{"formula": "bare anatase TiO2(101)", "case": "ordered monolayer of the carboxylic acid C8H8O2 (R-COOH → RCOO* + H*, R = benzyl, H* on a surface anion), 2.58 molecules per nm², 1 per cell", "xc": "optB88-vdW on rev-vdW-DF2 geometries", "remark": "this kind of calculation missed its lab check; such changes were mostly too negative", "change in work function on coating (the step in the vacuum level, with no band bending) [eV]": -1.29}
{"formula": "clean Ag(111)", "case": "ordered monolayer of the thiol C11H24OS (R-SH → RS* + ½ H2, R = 11-hydroxyundecyl), Γ = 4.63 molecules nm⁻², 1/cell", "xc": "rev-vdW-DF2", "remark": "this kind of calculation missed its lab check; without the metal adatoms that real thiolates bind; such changes were mostly too negative", "change in work function on coating [eV]": -0.24}
{"formula": "clean Ir(111)", "case": "ordered monolayer of the thiol C2H6S (R-SH → RS* + ½ H2, R = ethyl), Γ = 5.24 molecules nm⁻², 1/cell", "xc": "BEEF-vdW on rev-vdW-DF2 geometries", "remark": "this kind of calculation missed its lab check; such changes were mostly too negative", "change in work function on coating [eV]": -2.07}
{"formula": "clean Rh(111)", "case": "ordered monolayer of the phosphonic acid C4H11O3P (R-PO(OH)2 → RPO3* + H2, R = butyl), Γ = 4.6 molecules nm⁻², 2/cell", "xc": "rev-vdW-DF2", "remark": "this kind of calculation missed its lab check; such changes were mostly too negative", "change in work function on coating [eV]": -1.18}